[r2SCAN] Nb3CrB7 (space group Cmcm, no. 63): ω_p = 3.56 eV, rms Fermi velocity ⟨v_F²⟩^(1/2) = 4.03 ×10⁵ m/s, ρ·λ = 17.1 ×10⁻¹⁶ Ω m², minimum plasma energy ħω_p = 3.39 eV, largest intraband plasma frequency = 3.75 eV, resistivity × MFP along the best axis = 15.3 ×10⁻¹⁶ Ω m²
[r2SCAN] WNi2Rh (space group Pnma): ω_p = 3.24 eV, rms Fermi velocity ⟨v_F²⟩^(1/2) = 2.80 ×10⁵ m/s, ρ·λ = 14.5 ×10⁻¹⁶ Ω m², minimum plasma energy ħω_p = 2.55 eV, largest intraband plasma frequency = 3.55 eV, resistivity × MFP along the best axis = 11.8 ×10⁻¹⁶ Ω m²
[r2SCAN+U] Cu3V4O12 (space group Im-3, no. 204): ω_p = 1.96 eV, rms Fermi velocity ⟨v_F²⟩^(1/2) = 2.58 ×10⁵ m/s, ρ·λ = 35.1 ×10⁻¹⁶ Ω m², spin polarisation of the current = -100 %
[r2SCAN] Zr8NiCu3 (space group P4/mmm): ω_p = 3.60 eV, rms Fermi velocity ⟨v_F²⟩^(1/2) = 4.33 ×10⁵ m/s, ρ·λ = 17.7 ×10⁻¹⁶ Ω m², minimum plasma energy ħω_p = 3.07 eV, largest intraband plasma frequency = 3.83 eV, resistivity × MFP along the best axis = 14.6 ×10⁻¹⁶ Ω m²
[r2SCAN] HoRuGa3 (space group Pm-3m, no. 221): ω_p = 3.58 eV, rms Fermi velocity ⟨v_F²⟩^(1/2) = 5.03 ×10⁵ m/s, ρ·λ = 20.7 ×10⁻¹⁶ Ω m²
[r2SCAN] ordered Sr0.5Ca0.5Ir2 (space group F-43m, no. 216): ω_p = 3.66 eV, rms Fermi velocity ⟨v_F²⟩^(1/2) = 4.01 ×10⁵ m/s, ρ·λ = 16.6 ×10⁻¹⁶ Ω m², spin polarisation of the current = 30 %
[r2SCAN] ScHf2Zn3 (space group P4/mmm, no. 123): ω_p = 3.18 eV, rms Fermi velocity ⟨v_F²⟩^(1/2) = 3.32 ×10⁵ m/s, ρ·λ = 18.2 ×10⁻¹⁶ Ω m², minimum plasma energy ħω_p = 2.75 eV, largest intraband plasma frequency = 3.37 eV, resistivity × MFP along the best axis = 16.7 ×10⁻¹⁶ Ω m²
[r2SCAN+rVV10] Ba3InN (space group C2/m, no. 12): ω_p = 1.49 eV, rms Fermi velocity ⟨v_F²⟩^(1/2) = 2.68 ×10⁵ m/s, ρ·λ = 63.4 ×10⁻¹⁶ Ω m², minimum plasma energy ħω_p = 0.75 eV, largest intraband plasma frequency = 2.17 eV, resistivity × MFP along the best axis = 31.6 ×10⁻¹⁶ Ω m²
[r2SCAN] LiNi2Sn (space group Fm-3m): ω_p = 6.48 eV, rms Fermi velocity ⟨v_F²⟩^(1/2) = 6.06 ×10⁵ m/s, ρ·λ = 7.35 ×10⁻¹⁶ Ω m²
[r2SCAN] SrNiZnGe2 (space group I-4m2, no. 119): ω_p = 4.94 eV, rms Fermi velocity ⟨v_F²⟩^(1/2) = 6.70 ×10⁵ m/s, ρ·λ = 13.9 ×10⁻¹⁶ Ω m², minimum plasma energy ħω_p = 4.67 eV, largest intraband plasma frequency = 5.43 eV, resistivity × MFP along the best axis = 12.4 ×10⁻¹⁶ Ω m²
[r2SCAN] ScTi3S6 (space group P-1, no. 2): ω_p = 0.87 eV, rms Fermi velocity ⟨v_F²⟩^(1/2) = 1.76 ×10⁵ m/s, ρ·λ = 126 ×10⁻¹⁶ Ω m², minimum plasma energy ħω_p = 0.52 eV, largest intraband plasma frequency = 1.28 eV, resistivity × MFP along the best axis = 67.9 ×10⁻¹⁶ Ω m²
[r2SCAN] MgHf2Rh2 (space group P4/mbm, no. 127): ω_p = 3.80 eV, rms Fermi velocity ⟨v_F²⟩^(1/2) = 4.27 ×10⁵ m/s, ρ·λ = 15.6 ×10⁻¹⁶ Ω m², minimum plasma energy ħω_p = 3.01 eV, largest intraband plasma frequency = 4.14 eV, resistivity × MFP along the best axis = 13.5 ×10⁻¹⁶ Ω m²
[r2SCAN] YMg3Zn8 (space group R3m, no. 160): ω_p = 4.41 eV, rms Fermi velocity ⟨v_F²⟩^(1/2) = 6.50 ×10⁵ m/s, ρ·λ = 18.2 ×10⁻¹⁶ Ω m², minimum plasma energy ħω_p = 4.14 eV, largest intraband plasma frequency = 4.54 eV, resistivity × MFP along the best axis = 17.0 ×10⁻¹⁶ Ω m²
[r2SCAN] Mg2Ti4CN (space group P-3m1): ω_p = 3.40 eV, rms Fermi velocity ⟨v_F²⟩^(1/2) = 3.37 ×10⁵ m/s, ρ·λ = 15.3 ×10⁻¹⁶ Ω m², minimum plasma energy ħω_p = 2.05 eV, largest intraband plasma frequency = 3.90 eV, resistivity × MFP along the best axis = 11.6 ×10⁻¹⁶ Ω m²
[r2SCAN+U+rVV10] VSbF2 (space group C2/m): ω_p = 6.36 eV, rms Fermi velocity ⟨v_F²⟩^(1/2) = 11.0 ×10⁵ m/s, ρ·λ = 15.3 ×10⁻¹⁶ Ω m², largest intraband plasma frequency = 7.84 eV, resistivity × MFP along the best axis = 9.92 ×10⁻¹⁶ Ω m²
[r2SCAN+rVV10] Ba6S5F (space group C2/m, no. 12): ω_p = 2.40 eV, rms Fermi velocity ⟨v_F²⟩^(1/2) = 5.46 ×10⁵ m/s, ρ·λ = 47.5 ×10⁻¹⁶ Ω m², minimum plasma energy ħω_p = 2.28 eV, largest intraband plasma frequency = 2.61 eV, resistivity × MFP along the best axis = 40.4 ×10⁻¹⁶ Ω m²